Computed values

formula, space group, system, method, remark, result
wurtzite ZnO with Be on 25% of the cation sites, -, "(0001) film at -1% biaxial strain, one quasi-random Zn36Be12O48 cell, single domain", r2SCAN+rVV10, not checked against measurements, "piezoelectric coefficient e33 0.90 C/m2; piezoelectric coefficient e31 -0.69 C/m2; piezoelectric coefficient e15 -0.50 C/m2; thin-film piezoelectric stress constant e31,f (clamped) -1.10 C/m2"
amorphous InGaZnO4, -, "Zn atom (bonded to 5 O; 3.39 Å from the defect) at an O vacancy (charge +2; the missing O was bonded to 2 In, 1 Ga and 1 Zn; nearest metals Ga at 2.2 Å, Zn at 2.4 Å, In at 2.4 Å, In at 3.0 Å and Zn at 3.4 Å)", r2SCAN, "not checked against measurements; a learned potential made the glass; without the cell's charged background, about 0.2 eV higher per unit of positive charge; with the core hole its sign may differ", "initial-state Zn 1s core-level binding energy shift relative to the Zn average in the defect-free film -0.29 eV; Zn 1s binding energy shift without final-state effects, relative to the same atom in the absence of the defect 0.13 eV"
coherent epitaxial Os film on Pd(110), -, film thickness of 2 monolayers, r2SCAN+rVV10, the slab's magnetism may be an artefact, "vacuum level relative to the Fermi level 4.81 eV; d_min(first layer–Pd_sub) 2.83 Å; q_Bader per atom (first layer) 0.08 e; layer-resolved Hirshfeld spin moment per atom of the top layer, absolute value 0.05 μB; top-layer d-band center, ε_d − E_F -1.61 eV"
otherwise H-covered Si(110), -, "band of the antisymmetric Si-H stretch of SiH2 bonded to Cl and Ge (one mode per cell) at the reacting site after the step SiH2Cl2(g) → SiH2Cl* + Cl* (at two bonded surface atoms (bare Ge and bare Ge)), 1.3 nm² cell", PBEsol, the product may have lower forms, d_avg of the bonds involved in the stretching mode 1.494 Å
GaSnSr, "P63/mmc, No. 194", cell and coordinates from the r²SCAN meta-GGA, PBEsol + Boltzmann transport with a constant mean free path, not checked against measurements, "transverse orbital magnetoresistance ratio averaged over three axes for field times mean free path of 100 T nm 1.6 %; transverse orbital magnetoresistance ratio averaged over three axes for field times mean free path of 1000 T nm 62 %; orbital Δρ/ρ (B ∥ I, three-axis average, Bℓ = 100 T nm) 0.27 %; orbital Δρ/ρ (B ∥ I, three-axis average, Bℓ = 1000 T nm) 7.4 %"
Si–N bond cleavage by aqueous OH⁻ in the silicon nitride cluster model Si(NH2)2F-NH2, -, "3 additional explicit water molecules, 1 M etchant, associative mechanism", PBE0-D3(BJ)/SMD//B3LYP-D4, this method missed its lab check, "G_rel of the 4th intermediate (adduct, 25 °C, separated reactants as reference) -4.4 kJ/mol; ΔG of the product complex vs. separated reactants (25 °C) -39.6 kJ/mol"
the gas-phase reaction V(NEt2)4 → V(NHEt)(NEt2)3 + C2H4, -, -, transition-state theory on ωB97M(2)//PBE0-D3(BJ), not checked against measurements, log10 of the HPL rate constant k∞ in s⁻¹ at 200 °C -16.5; log10 of the HPL rate constant k∞ in s⁻¹ at 300 °C -11.3; log10 of the HPL rate constant k∞ in s⁻¹ at 400 °C -7.6
clean (111) facet of Cu, -, "reaction Hf(OiPr)4 → C12H27HfO4* + H* (by C-H scission; Hf(OiPr)4 = tetraisopropoxohafnium) at a full inhibitor layer of butanethiol (bound by BuSH → C4H9S* + ½ H2; 6.1 per nm²), less one molecule per cell,, 10 Pa gas pressure, 1.48 nm² cell", transition-state theory on rev-vdW-DF2//r2SCAN+rVV10, "not checked against measurements; a surface atom is drawn up, over an unknown barrier; an unconfirmed saddle; with estimated vibrations", "lg(k_rev/s⁻¹), T = 250 °C 7.8"
T-phase (P42/nmc) ZrO2 (110) film with 8 layers of metal ions and vacuum on both sides, -, "indexed in a 3.6 × 3.6 × 5.2 Å basis, double-sided H2O adsorption, 2 per side per 26 Å² cell", one-shot HSE06 on r2SCAN+rVV10 orbitals and geometries, not checked against measurements; sensitive to the arrangement of H; the k-mesh can miss a band edge, bulk-referenced electron affinity (average of the two surfaces) 1.01 eV
the gas-phase dissociative ionization e⁻ + Si(CF3)Cl2 → SiCl2 + CF3⁺ + 2 e⁻, -, -, PBE0-D3(BJ)//ωB97X-D3(BJ), not checked against measurements, thermochemical threshold E_th(0 K) 10.82 eV
gaseous Zr(NEt2)2, -, name: bis(diethylamido)zirconium, binary-encounter-Bethe (BEB) theory on Hartree-Fock orbitals with an ωB97M-V threshold, not checked against measurements; its ionization threshold is unsure; Hartree-Fock's electronic state may differ from DFT's; a ground state's spin is unsure; spin-contaminated, maximum total EI cross section 31.2 Å²; electron kinetic energy at the ionisation cross-section peak (E_peak) 72 eV
La6Pd13Zn4, "Im-3m, No. 229", cell and coordinates from the r²SCAN meta-GGA, LAK + Boltzmann transport with a constant mean free path, not checked against measurements, "transverse orbital magnetoresistance ratio averaged over three axes for field times mean free path of 100 T nm 2.5 %; transverse orbital magnetoresistance ratio averaged over three axes for field times mean free path of 1000 T nm 63 %; orbital Δρ/ρ (B ∥ I, three-axis average, Bℓ = 100 T nm) 2.3 %; orbital Δρ/ρ (B ∥ I, three-axis average, Bℓ = 1000 T nm) 41 %"